## aluminum impurity at the (20-21)[1-210] symmetric tilt boundary in hexagonal close-packed ruthenium, solute concentration at the boundary of 1 atom/0.72 nm²
r2SCAN results
remark: not checked against measurements; the host has moments that may be an artifact
free-surface segregation energy, ΔE_seg^FS, relative to substitutional solute in bulk Ru, for the lowest-energy site on either fracture surface (negative = segregation favored): -1.21 eV